Computed values

When a Cl atom (bonded to Ti, and to Ga of the surface) of intact adsorbed TiCl4 on pristine surface of amorphous InGaZnO<sub>4</sub> (adsorbed at a surface density of 0.86 × 10¹⁴ per cm²) is calculated with HSE06 ΔSCF on r²SCAN+rVV10 geometries (remark: its lab check passed, but had no case like this; one small patch, and a learned potential made the glass), the binding energy E<sub>b</sub> of the chlorine 2p3/2 level with respect to the vacuum level of the surface without adsorbates (calibrated to one measured line) is 204.82 eV.
When the insertion reaction HfCl<sub>4</sub> + SiH<sub>2</sub> → Hf(SiH<sub>2</sub>Cl)Cl<sub>3</sub> in the gas phase is calculated with collision theory for hard spheres 5 Å across (remark: not checked against measurements; no saddle was found, and the real rate may be far lower; may be far slower at low pressure), the log10 of the upper-bound bimolecular rate constant in cm³/(molecule·s) at 100 °C (high-pressure limit) is -9.4, the log10 of the upper-bound bimolecular rate constant in cm³/(molecule·s) at 200 °C (high-pressure limit) is -9.3, the log10 of the upper-bound bimolecular rate constant in cm³/(molecule·s) at 300 °C (high-pressure limit) is -9.3 and the log10 of the upper-bound bimolecular rate constant in cm³/(molecule·s) at 400 °C (high-pressure limit) is -9.2.
We ran HSE on wurtzite AlN with B on 25% of the cation sites, with the dopants filling adjacent basal planes in turn (stress-free, Al36B12N48 cell) (remark: this method missed its lab check) and found that its calculated band gap (counting any defect levels) is 4.8 eV.
We ran rev-vdW-DF2 on the reaction Rh(CH2CHCHCH2)(Cp)* + O* → Rh(CH2CHCCH2)(Cp)* + OH* on Rh(111) and found that its r(C···H) of the scissile bond in the transition structure is 1.36 Å, its TS H···O distance (bond formation) is 1.31 Å, its abs(ν<sub>imag</sub>) at the TS, rigid slab is 1461 cm⁻¹, its q<sub>Bader</sub>(ads) at the TS is -0.66 e and its ZPE correction to the forward barrier is -0.19 eV.
When CH<sub>4</sub> adsorbed on fluorinated bixbyite In<sub>2</sub>O<sub>3</sub>(111) with 3.4 bridging F per nm² (molecularly adsorbed at 0.56 per nm²) is calculated with HSE06-D3//r²SCAN+rVV10 (remark: not checked against measurements), the adsorption energy (negative if bound) is -0.30 eV.
We ran r²SCAN+rVV10 on the reaction Ga(CH3)3(g) + H* → Ga(CH3)2* + CH4(g) (exchange with a surface group; the molecule's C atom bonds to the surface group's H atom, and the rest of the molecule stays on the surface) at a surface P atom on H-covered GaP(001)-2×2 (one H on each dimer, 1.18 nm² cell) and found that its zero-point correction to E<sub>a</sub> from the adsorbed state is -0.07 eV, its ΔZPE of the transition state relative to the separated reactants is -0.02 eV, its change in the pre-reaction adsorption energy on including ZPE is 0.04 eV and its ΔZPE of reaction (separated reactants → separated products) is 0.07 eV.
When gaseous AlCl(NH2) (name: amidochloroaluminium) is calculated with ωB97X-D3(BJ), the internuclear separation R(Al–Cl) is 2.114 Å, the internuclear separation R(Al–N) is 1.767 Å and the θ(Cl–Al–N) is 116 degrees.
When an adlayer of MoCp on Mo(111) (cell cross-section 1.55 nm^2) is calculated with optB88-vdW//rev-vdW-DF2 (remark: not checked against measurements; at best metastable in rev-vdW-DF2; a forced packing, past saturation), the E<sub>form</sub> per adsorbate (mean, 5.8 nm⁻², reference states Mo(s), CH<sub>4</sub>(g), H<sub>2</sub>(g)) is 5.65 eV.
When the gas-phase dissociative electron attachment e⁻ + PF2Br → PF2 + Br⁻ is calculated with PBE0-D3(BJ)//ωB97X-D3(BJ) (remark: not checked against measurements), the minimum energy thermochemically required for the reaction at 0 K is -0.29 eV.
We ran r²SCAN+rVV10 on a C atom (bonded to 2 C and N) of intact adsorbed aniline on bare Cu(111) (coverage 1.14 per nm²) and found that its C–C bond length is 1.40 Å, its r(C-N) is 1.41 Å and its height relative to the topmost heavy atom of the surface before adsorption is 2.6 Å.
When Ru adatom on freestanding 1H-MoS<sub>2</sub> (monolayer, ε = 2% biaxial tension) with one S vacancy on each side, nearest to each other is calculated with HSE06+rVV10 on r²SCAN+rVV10 geometries (remark: not checked against measurements; assumes that the spin changes freely; leaving the opening costs more), the through-sheet diffusion barrier from where the atom lands is 1.38 eV.
When the band of the Si-O stretch of OH bonded to Si (mixed with the bend of OH bonded to Si; motion of the slab's own bonds; the lower in wavenumber of 2 such; one mode per cell) at the reacting site after the step O-H* + MoOCl4 → O-MoOCl3* + HCl on α-cristobalite SiO<sub>2</sub>(101) slab bearing 4.9 single silanols (≡Si-OH) per square nanometer of surface (supercell cross-section 1.6 nm²) is calculated with GGA-PBEsol (remark: not checked against measurements; the product may have lower forms; less sure, as it couples to atoms that were held; rough, from few k-points), the per-cell infrared absorption intensity summed over x and y in the surface plane is 630 km/mol.
When the initially bare (100) surface of TiN after replacing 1.4 N per nm² with 3 F each (0.71 nm^2 surface supercell) is calculated with r²SCAN+rVV10, the broken back-bond count per simulation cell is 0.0.
When the removal of one surface atom as TiF4(g) on initially clean anatase TiO<sub>2</sub>(101) after substitution of 3.4 O atoms per nm², each by 2 F (1.16 nm^2 surface supercell) is calculated with RPBE//r²SCAN+rVV10 (remark: not checked against measurements; an upper bound), the energy of removal at the most favourable site found, using surface ligands where any are needed is 1.20 eV.
When CHOH* → CH* + OH* on Si-terminated NiSi<sub>2</sub>(111) is calculated with RPBE//rev-vdW-DF2, the E<sub>a</sub> from the adsorbed reactant is 0.78 eV.
We ran r²SCAN on an In atom (neighbours O at 2.04, 2.07, 2.10 and 2.31 Å; H at 1.89 Å; nearest metal In at 3.19 Å; 1.89 Å from the defect) at an O vacancy holding two H (charge 0; as two H on metals; the missing O was bonded to 2 In, 1 Ga and 1 Zn; nearest metals Ga at 2.2 Å, Zn at 2.2 Å, In at 2.2 Å, In at 2.3 Å and In at 3.6 Å) in amorphous phase of In-Ga-Zn-O with 10:1:1 cation stoichiometry (remark: such values missed their lab check, which had only other elements; a learned potential made the glass) and found that its ¹¹⁵In NMR quadrupolar coupling parameter C_Q is 211 MHz and its EFG tensor asymmetry is 0.65.